First-principles data

According to hybrid DFT (HSE06), an O vacancy near the interface of amorphous La2O3 on amorphous SiO2 (1.5 Å into the amorphous La2O3 from interface 2, at a site bonded to 4 La) (remark: one site in one model; the glass itself may hold the carrier; a lower electronic state wasn't relaxed; the defect moves or rebonds away from this site; not converged with the cell's size; this method missed its lab check) has a thermodynamic charge-state transition energy (0/-1) measured from the valence band top of amorphous La$_2$O$_3$ of 3.94 eV, a conduction band minimum of amorphous La$_2$O$_3$ minus the (0/-1) charge transition level of 0.78 eV, a thermodynamic charge-state transition energy (0/-1) measured from the valence band top of amorphous SiO$_2$ of 6.08 eV and a conduction band minimum of amorphous SiO$_2$ minus the (0/-1) charge transition level of 1.39 eV.